| Compound | Case | Method | Remark | Gibbs energy change under standard-state conditions at 25 °C [kJ/mol] |
|---|---|---|---|---|
| the aqueous conversion of [TiO(C3H2O4)(OH)2]²⁻ (distorted square pyramidal, singlet, ligand bound by 2 carboxyl O) to [Ti(C3H2O4)(OH)4]²⁻ (trigonal bipyramidal, singlet, ligand bound by 1 carboxyl O) | balanced by liquid water; ligand, in any protonation state: malonate | r²SCAN-D4/SMD//B3LYP-D4 with no outer waters | not checked against measurements | 14.0 |
| aqueous conversion of [Co(OH)(H2O)5]⁺ (octahedral, quartet) to [Co(OH)(H2O)4]⁺ (trigonal bipyramidal, quartet) | balanced by liquid water | LC-ωPBE-D3(BJ)/SMD//B3LYP-D4 with no outer waters | not checked against measurements | -1.8 |
| aqueous conversion of [Si(C2H4NO2)(OH)3] (trigonal bipyramidal, singlet, ligand bound by 1 O on N and 1 carbonyl O, protonated at amide N) to [Si(C2H4NO2)(OH)3] (tetrahedral, singlet, ligand bound by 1 O on N, protonated at amide N) | ligand, in any protonation state: acetohydroxamate | PBE0-D3(BJ)/SMD//B3LYP-D4 with no outer waters | not checked against measurements | 6.9 |
| aqueous conversion of [CrF2(OH)2(H2O)2]⁻ (octahedral, quartet) to [CrF2(OH)2(H2O)]⁻ (square pyramidal, quartet) | balanced by liquid water | PBE0-D3(BJ)/SMD//B3LYP-D4 with no outer waters | not checked against measurements | 21.8 |
| aqueous conversion of [Ce(C2H6O7P2)(H2O)7]²⁺ (tricapped trigonal prismatic, singlet, ligand bound by 2 phosphoryl O, protonated at alcohol O and phosphoryl O ×2) to [Ce(C2H7O7P2)(OH)(H2O)5]²⁺ (square antiprismatic, singlet, ligand bound by 2 phosphoryl O, protonated at alcohol O and phosphoryl O ×3) | balanced by liquid water; ligand, in any protonation state: 1-hydroxyethane-1,1-diphosphonate | PBE0-D3(BJ)/SMD//B3LYP-D4 with no outer waters | not checked against measurements | 1.7 |
| the aqueous conversion of [Si(C6H6O7)(OH)2(H2O)] (trigonal bipyramidal, singlet, ligand bound by 1 alcohol O and 1 carboxyl O, protonated at carboxyl O ×2) to [Si(C6H7O7)(OH)3] (tetrahedral, singlet, ligand bound by 1 alcohol O, protonated at carboxyl O ×3) | balanced by liquid water; ligand, in any protonation state: citrate | ωB97M-V/SMD//B3LYP-D4 with no outer waters | not checked against measurements | 3.5 |
| aqueous conversion of [Co(CH2N5)(H2O)5]⁺ (octahedral, quartet, ligand bound by 1 ring N) to [Co(CH2N5)(H2O)4]⁺ (trigonal bipyramidal, quartet, ligand bound by 1 ring N) | balanced by liquid water; ligand, in any protonation state: 5-aminotetrazolate | PBE0-D3(BJ)/SMD//B3LYP-D4 with no outer waters | not checked against measurements | 16.0 |
| aqueous conversion of [Cu(C2H6O7P2)(H2O)]⁻ (distorted T-shaped, singlet, ligand bound by 2 phosphoryl O, protonated at alcohol O and phosphoryl O ×2) to [Cu(C2H6O7P2)(H2O)2]⁻ (T-shaped, singlet, ligand bound by 1 phosphoryl O, protonated at alcohol O and phosphoryl O ×2) | balanced by liquid water; ligand, in any protonation state: 1-hydroxyethane-1,1-diphosphonate | ωB97M-V/SMD//B3LYP-D4 with no outer waters | not checked against measurements | 13.6 |
| aqueous conversion of [NbO(H3SiO4)(OH)3(H2O)]⁻ (distorted octahedral, singlet, ligand bound by 1 O, protonated at O ×3) to [NbO(H3SiO4)(OH)3]⁻ (trigonal bipyramidal, singlet, ligand bound by 1 O, protonated at O ×3) | balanced by liquid water; ligand, in any protonation state: silicate | r²SCAN-D4/SMD//B3LYP-D4 with no outer waters | not checked against measurements | -6.1 |
| aqueous conversion of [Zr(OH)5(H2O)]⁻ (distorted octahedral, singlet) to [Zr(OH)5]⁻ (trigonal bipyramidal, singlet) | balanced by liquid water | PBE0-D3(BJ)/SMD//B3LYP-D4 with no outer waters | not checked against measurements | -5.5 |
| the aqueous conversion of [In(C7H6N2)(OH)(H2O)4]²⁺ (octahedral, singlet, ligand bound by 1 ring N, protonated at ring N) to [In(C7H6N2)(OH)(H2O)5]²⁺ (pentagonal bipyramidal, singlet, ligand bound by 1 ring N, protonated at ring N) | balanced by liquid water; ligand, in any protonation state: benzimidazole | PBE0-D3(BJ)/SMD//B3LYP-D4 with no outer waters | not checked against measurements | 21.9 |
| the aqueous conversion of [Fe(NH2OH)(H2O)5]²⁺ (octahedral, quintet, ligand bound by 1 O on N, protonated at amine N) to [Fe(NH2OH)(H2O)4]²⁺ (trigonal bipyramidal, quintet, ligand bound by 1 O on N, protonated at amine N) | balanced by liquid water; ligand, in any protonation state: hydroxylamine | ωB97M-V/SMD//B3LYP-D4 with no outer waters | not checked against measurements | 13.0 |